## tetragonal MnPt9Ge2 [P4/mmm]
r²SCAN results
Ge 4p orbital occupancy per atom: 2.6
occupied Ge 4p band centre relative to EF: -5.44 eV